DFT results

| Compound | Symmetry | Case | Theory | Remark | Result |
|---|---|---|---|---|---|
| LiHAlPO5 | P-1 | Ge substituting for P, 1 in 4 | DD-RSH-CAM | doubtful | computed widest band gap in the vicinity of the Fermi level 5.951 eV |
| AgIn₈ | I4/mmm | (110) facet, 13.9 Å thick layer | r²SCAN+SOC | - | computed energy gap 0.00 eV |
| Ti₄As₃ | I4̄3d | Mn atom occupying a Ti lattice site (Mn_{Ti}), on 1 of 16 sublattice sites | HISS | - | near-Fermi-level density of states (DOS, window half-width ≈ 0.4 eV) 0.112 states/eV per atom; DOS spin polarization near E_F 29.26 %; total magnetic moment per cell 5.109 μB; maximum atom-resolved spin moment 4.394 μB |
| Ca₂YAu₂AgIn₃ | Amm2 | - | AM05 | doubtful: it includes the strain energy of another functional's geometry | E_form -0.61 eV per atom |